Ga₄Zn₃PtCa₂ in No. 115
functional: r2SCAN+SOC
density of states within about 0.4 eV of the Fermi energy: 0.413 states/eV per atom

Sn₂Ni₃Zr₂ in No. 160
functional: HSE06
density of states within about 0.4 eV of the Fermi energy: 0.260 states/eV per atom

InMg₇ in No. 12, neutral Mg vacancy (next to 2 In and 10 Mg), 32-atom cell
functional: r²SCAN
density of states within about 0.4 eV of the Fermi energy: 0.389 states/eV per atom

BaPdCu5P2 in P4/mmm, Se substituting for P, 1 in 8
functional: r²SCAN
density of states within about 0.4 eV of the Fermi energy: 0.352 states/eV per atom

Mo₃Ta₂S₅Se₅ in No. 8
functional: SG4
density of states within about 0.4 eV of the Fermi energy: 0.402 states/eV per atom

GeSiCSn in No. 8
functional: HSE06
density of states within about 0.4 eV of the Fermi energy: 0.014 states/eV per atom

1T-NbSe₂, Ni replacing Nb, 11.1% Ni
functional: rVV10
density of states within about 0.4 eV of the Fermi energy: 0.568 states/eV per atom

Sr2N2I in P-1
functional: r2SCAN+SOC
density of states within about 0.4 eV of the Fermi energy: 0.403 states/eV per atom

Al₆GaP₃As₄ in No. 2
functional: HSEsol
density of states within about 0.4 eV of the Fermi energy: 0.299 states/eV per atom

Al₂GaRu₃ in No. 65, neutral Ga-on-Al antisite defect, 24-atom cell
functional: vdW-DF-C09
density of states within about 0.4 eV of the Fermi energy: 0.766 states/eV per atom

Ni₁₁CoFe₄ in No. 12
functional: r²SCAN
density of states within about 0.4 eV of the Fermi energy: 0.557 states/eV per atom
spin polarization around the Fermi energy: -52.98 %
highest spin magnetic moment among all atomic sites: 3.195 μ_B

Ir₄ScSr₂Ge₃ in No. 115, Sb replacing Ge (4-fold site), 1 in 12
functional: HSE06
density of states within about 0.4 eV of the Fermi energy: 0.255 states/eV per atom

NbHf₄N₅ in No. 87
functional: HSE06
density of states within about 0.4 eV of the Fermi energy: 0.208 states/eV per atom

TaMo₂TiSe₈ in No. 25, Bi replacing Mo (site 2 of 2), 1 in 8
functional: MS-PBEl
density of states within about 0.4 eV of the Fermi energy: 0.471 states/eV per atom

AlPtTiLi in No. 129
functional: r²SCAN
density of states within about 0.4 eV of the Fermi energy: 0.471 states/eV per atom

ZnSc₂Mg in No. 123, neutral O interstitial, 32-atom cell
functional: HSE06
density of states within about 0.4 eV of the Fermi energy: 0.597 states/eV per atom